Q: What does RPBE//r2SCAN+rVV10 give for the reaction O-H* + SiH2(NEt2)2 → O-SiH2(NEt2)* + HNEt2 (first ligand exchange) on Ge(100)-(2×1), with one OH and one H on each dimer, and every OH on the same side of the row (1.28 nm² cell) (remark: not checked against measurements)?
A: The adsorption energy of the reactant before it reacts (negative values mean binding) is 0.49 eV, the energy of the separated products relative to the separated reactants is -0.41 eV, the E_rxn at the most stable site found (separated products vs. separated reactants) is -0.43 eV, the reaction energy from separated reactants to adsorbed products, before desorption is -0.09 eV and the desorption energy of the gaseous product is -0.32 eV.